Crystal & Space group & Case & Method & Remark & Result & measured \\
\hline
CoMnTi$_6$ & I4/mmm & - & DFT (r2SCAN) & - & density of states N(E) averaged over approximately E$_F$ ± 0.2 eV 1.108 states/eV per atom & - \\
cobalt disilicide (CoSi$_2$) & I4/mcm & - & DFT (r2SCAN) & - & density of states N(E) averaged over approximately E$_F$ ± 0.2 eV 0.328 states/eV per atom & - \\
Cr$_6$N & P$\bar{3}$1m & - & DFT-PBEsol & - & density of states N(E) averaged over approximately E$_F$ ± 0.2 eV 1.135 states/eV per atom & - \\
C$_5$Sn$_4$ & C2/m & - & hybrid DFT (HSE06) & - & density of states N(E) averaged over approximately E$_F$ ± 0.2 eV 0.485 states/eV per atom & - \\
LaNdBiO2 & P4/mmm & - & DFT-PBEsol & - & density of states N(E) averaged over approximately E$_F$ ± 0.2 eV 1.547 states/eV per atom; near-E$_F$ spin polarization 90.35 %; maximum spin magnetic moment on a single atom 2.900 μB & - \\
Br$_3$ClV & Pmn2$_1$ & P = 2 GPa & r2SCAN+D3(BJ) & doubtful: the run may have ended in a false, metastable or unconverged electronic or spin state & density of states N(E) averaged over approximately E$_F$ ± 0.2 eV 0.834 states/eV per atom; maximum spin magnetic moment on a single atom 1.133 μB & - \\
MoN$_2$Nb & P$\bar{3}$m1 & - & optB86b-vdW & - & density of states N(E) averaged over approximately E$_F$ ± 0.2 eV 0.412 states/eV per atom; mean Fermi speed 5.871 10⁵ m/s & - \\
MoTa$_6$ & I4/mmm & P = 1.5 GPa & DFT (r2SCAN) & - & density of states N(E) averaged over approximately E$_F$ ± 0.2 eV 1.129 states/eV per atom & - \\
CaLaIrZn & Amm2 & -2.25% uniaxial strain along [001], other dimensions held & DFT-PBEsol & - & density of states N(E) averaged over approximately E$_F$ ± 0.2 eV 0.681 states/eV per atom; mean Fermi speed 3.585 10⁵ m/s; strain energy E$_s$ 3.257 meV atom⁻¹; longitudinal stress in uniaxial tension (+) or compression (−) -2.121 GPa & - \\
SrRuO3 & Imma & - & vdW-DF-C09 & - & density of states N(E) averaged over approximately E$_F$ ± 0.2 eV 0.518 states/eV per atom; near-E$_F$ spin polarization -17.11 %; maximum spin magnetic moment on a single atom 1.176 μB & SrRuO3 (perovskite, Pnma): ordered moment 1.4 μB (for Ru, neutron diffraction) \\
B2 ruthenium aluminide & Pm$\bar{3}$m & - & r2SCAN-L & - & density of states N(E) averaged over approximately E$_F$ ± 0.2 eV 0.801 states/eV per atom; mean Fermi speed 5.483 10⁵ m/s & - \\
BeCuSe$_2$ & I$\bar{4}$2d & +1% axial strain along [110] at fixed cross-section & hybrid DFT (HSE06) & - & density of states N(E) averaged over approximately E$_F$ ± 0.2 eV 0.514 states/eV per atom & - \\
CuPt$_7$ & Fm$\bar{3}$m & ε$_{biax}$ = +1% in the (001) plane & DFT-PBEsol & - & density of states N(E) averaged over approximately E$_F$ ± 0.2 eV 1.203 states/eV per atom; strain energy E$_s$ 2.264 meV atom⁻¹; average in-plane stress (tensile positive) 2.893 GPa & - \\
AgAl$_3$CoHf$_3$Pd & P$\bar{6}$ & with the lattice vectors of Hf$_3$PdCoCuAl$_3$ & LAK & - & density of states N(E) averaged over approximately E$_F$ ± 0.2 eV 0.345 states/eV per atom & - \\
Pt$_3$V$_2$Zn & P4/mmm & - & rev-vdW-DF2 & - & density of states N(E) averaged over approximately E$_F$ ± 0.2 eV 0.618 states/eV per atom & - \\
Fe$_3$Mn$_3$Pt$_2$ & R$\bar{3}$m & P = 3 GPa & DFT (r2SCAN) & not the ground state & density of states N(E) averaged over approximately E$_F$ ± 0.2 eV 0.479 states/eV per atom; near-E$_F$ spin polarization -46.57 %; maximum spin magnetic moment on a single atom 3.630 μB & - \\